HSEsol predicts that NbCr2TiO8 in Cmmm (using the TiRu2NbO8 cell parameters) has a calculated band gap of 0.00 eV.

PBE0 gives CuAlCr4S8 in F-43m (+0.75% biaxial strain in the (001) plane) a calculated band gap of 2.23 eV.